We ran r2SCAN on ScSe2 (space group No. 12) and found that its lattice thermal conductivity along the most conductive direction at 300 K (BTE, r2SCAN) is 7.65 W m⁻¹ K⁻¹.
When Zn2GeS4 (space group No. 121) is calculated with r2SCAN, the lattice thermal conductivity along the most conductive direction at 300 K (BTE, r2SCAN) is 16.80 W m⁻¹ K⁻¹.
We ran r2SCAN+rVV10 on PbS (space group Pnma) and found that its lattice thermal conductivity along the most conductive direction at 300 K (BTE, r2SCAN) is 2.34 W m⁻¹ K⁻¹.
We ran r2SCAN+rVV10 on InTe (space group P63/mmc) and found that its lattice thermal conductivity along the most conductive direction at 300 K (BTE, r2SCAN) is 7.66 W m⁻¹ K⁻¹.